Calculated properties

| formula | space group | system | method | remark | cell spin magnetic moment [Bohr magnetons] | highest spin moment of any atom [Bohr magnetons] |
|---|---|---|---|---|---|---|
| Sn₄HfS₁₀ | #164 | antimony substituting for sulfur (site 3 of 5), doped with 3.33% antimony | DFT (LDA) | doubtful: the moment doesn't fit the electron count, so bands are partly filled on this k-mesh | 0.709 | 0.202 |